AcAsS in P4mm
functional: r2SCAN+D4
calculated band gap: 0.17 eV

rubidium sodium indium fluoride (Rb2NaInF6) in Fm-3m
functional: DFT-HSE06
calculated band gap: 7.70 eV

CaGeO3 in R-3c
functional: DFT-r2SCAN
calculated band gap: 2.69 eV

Na3ScF6 in Fm-3m
functional: r2SCAN+rVV10
calculated band gap: 6.57 eV